Simulation summary

C₈H₃₀N₄O₂₄Sc₂ (P1̄) was studied in r2SCAN+rVV10, where its electrons per atom (filled shells, N 2p) equals 1.8, its band centre from the valence band top (filled shells, N 2p) equals -7.82 eV, its electrons per atom (filled shells, H 1s) equals 0.6, its band centre from the valence band top (filled shells, H 1s) equals -5.55 eV, its electrons per atom (filled shells, Sc 3d) equals 1.1 and its band centre from the valence band top (filled shells, Sc 3d) equals -3.14 eV.
Ca10Al6Ge9 (R-3m) was studied in DFT-r2SCAN, where its electrons per atom (filled shells, Al 3p) equals 2.2, its band centre from the valence band top (filled shells, Al 3p) equals -4.11 eV, its electrons per atom (filled shells, Ge 4s) equals 1.5, its band centre from the valence band top (filled shells, Ge 4s) equals -8.48 eV, its electrons per atom (filled shells, Ge 4p) equals 3.8 and its band centre from the valence band top (filled shells, Ge 4p) equals -2.28 eV.
Al₂Ga₃Sc₃ (Cmcm) was studied in DFT-r2SCAN, where its electrons per atom (filled shells, Al 3p) equals 2.3 and its band centre from the Fermi level (filled shells, Al 3p) equals -3.53 eV.
Au₃PdSr₂Sb₄ (P4̄m2) was studied in r2SCAN+rVV10, where its electrons per atom (filled shells, Pd 4d) equals 9.5, its band centre from the Fermi level (filled shells, Pd 4d) equals -2.91 eV, its electrons per atom (filled shells, Au 5d) equals 9.7, its band centre from the Fermi level (filled shells, Au 5d) equals -5.21 eV, its electrons per atom (filled shells, Sb 5s) equals 1.8 and its band centre from the Fermi level (filled shells, Sb 5s) equals -9.69 eV.
ZnPdP2O7 (Imma) was studied in DFT-r2SCAN, where its electrons per atom (filled shells, O 2p) equals 4.9 and its band centre from the valence band top (filled shells, O 2p) equals -5.32 eV.
GaMgScY (F4̄3m) was studied in DFT-r2SCAN, where its electrons per atom (filled shells, Ga 4p) equals 2.9 and its band centre from the Fermi level (filled shells, Ga 4p) equals -2.11 eV.
Within DFT-r2SCAN, Rb₂TeF₈ (Imm2) is found to have an electrons per atom (filled shells, F 2p) of 5.6 and a band centre from the valence band top (filled shells, F 2p) of -1.83 eV.
Within DFT-r2SCAN, Ga₅AuSc₃ (P6̄2m) is found to have an electrons per atom (filled shells, Ga 4p) of 2.5 and a band centre from the Fermi level (filled shells, Ga 4p) of -3.70 eV.
Within DFT-r2SCAN, Pt₂Pd₈Ge (C2/m) is found to have an electrons per atom (filled shells, Pd 4d) of 9.3, a band centre from the Fermi level (filled shells, Pd 4d) of -2.72 eV, an electrons per atom (filled shells, Pt 5d) of 9.0, a band centre from the Fermi level (filled shells, Pt 5d) of -2.93 eV, an electrons per atom (filled shells, Ge 4s) of 1.4 and a band centre from the Fermi level (filled shells, Ge 4s) of -9.21 eV.
Within r2SCAN+rVV10, C6H6ClN5 (P21) is found to have an electrons per atom (filled shells, Cl 3p) of 5.7 and a band centre from the valence band top (filled shells, Cl 3p) of -0.31 eV.
TiAmNaO₄ (P2₁/m) was studied in DFT-r2SCAN, where its electrons per atom (filled shells, Am 6d) equals 1.2, its band centre from the Fermi level (filled shells, Am 6d) equals -4.47 eV, its electrons per atom (filled shells, Am 5f) equals 6.2, its band centre from the Fermi level (filled shells, Am 5f) equals -0.98 eV, its electrons per atom (filled shells, Ti 3d) equals 2.0 and its band centre from the Fermi level (filled shells, Ti 3d) equals -5.22 eV.
Within DFT-r2SCAN, OsMnKO₆ (P312) is found to have an electrons per atom (filled shells, K 3p) of 6.0, a band centre from the valence band top (filled shells, K 3p) of -11.93 eV, an electrons per atom (filled shells, Mn 3d) of 4.8, a band centre from the valence band top (filled shells, Mn 3d) of -3.92 eV, an electrons per atom (filled shells, Os 5d) of 4.8 and a band centre from the valence band top (filled shells, Os 5d) of -6.03 eV.